Cd6ZnSe7 in R3m was studied in PET-OMat-S (machine-learned potential), where its lowest zone-center optical phonon frequency (negative if imaginary) equals 19.55 cm⁻¹, its lattice thermal conductivity at 300 K, averaged over x, y and z equals 4.685 W/m·K, its lattice thermal conductivity perpendicular to the c axis at 300 K equals 4.452 W/m·K, its lattice thermal conductivity κ<sub>L</sub> along c at 300 K equals 5.152 W/m·K and its mean κ<sub>lat</sub> of the monoisotopic crystal at T = 300 K equals 4.763 W/m·K. Within PET-OMat-S (machine-learned potential), Li<sub>2</sub>ZnGeSe<sub>4</sub> in I-42m, #121 is found to have a lowest zone-center optical phonon frequency (negative if imaginary) of 72.31 cm⁻¹. Within DFT (PBEsol), Cs5H3F2 in C2/m is found to have a lowest zone-center optical phonon frequency (negative if imaginary) of 35.72 cm⁻¹. NaRhS<sub>2</sub> in P-3m1, #164 (+2% axial strain along [11-20] at fixed cross-section) was studied in DFT (PBEsol), where its lowest zone-center optical phonon frequency (negative if imaginary) equals 116.2 cm⁻¹. Within hybrid DFT (HSE06), PtAg<sub>2</sub>Cu<sub>3</sub> in P-6m2, #187 is found to have a lowest zone-center optical phonon frequency (negative if imaginary) of 37.99 cm⁻¹. TaNi<sub>2</sub>Cu in Pmmm, #47 was studied in hybrid DFT (HSE06), where its lowest zone-center optical phonon frequency (negative if imaginary) equals 104.1 cm⁻¹. Within hybrid DFT (HSE06), CsCl<sub>2</sub> in C2/m, #12 is found to have a lowest zone-center optical phonon frequency (negative if imaginary) of 22.39 cm⁻¹. CuGeBiTe in R3m, #160 was studied in DFT (r2SCAN), where its lowest zone-center optical phonon frequency (negative if imaginary) equals 35.80 cm⁻¹.